DFT results

Calculations on a surface Ti atom (bonded to H and 8 Si; level with the adsorbate-free surface's top heavy atom) beside intact adsorbed SiHMe3 on pristine (001) facet of C54-type TiSi2 (coverage = 0.64/nm2) with r2SCAN+rVV10 (remark: the thin slab distorts; the surface is metastable, as it has a lower form; at best metastable, as a reacted form is lower) yield a r(Ti-H) of 1.93 Å, a min. Ti-Si bond distance of 2.53 Å and a longest Ti–Si bond of 2.88 Å.
With r²SCAN, we obtain for S substituting for Si at the coincidence interface of C54 TiSi2(001) with Ti-terminated TiN(111) (substituting on the most open Si site, one solute atom per 1.38 nm², matched at 7:19 surface cells, rotated by 4.2°, TiN strained by -3.1% and -3.6%, with a the shortest axis and c the longest) (remark: not checked against measurements; an idealized interface, with no sites tried inside the TiN; may not be fully relaxed; the host has moments that may be an artifact; the interface was relaxed in a higher electronic state) an E_seg relative to a substitutional site in bulk TiSi2 (negative if bound) of -0.42 eV.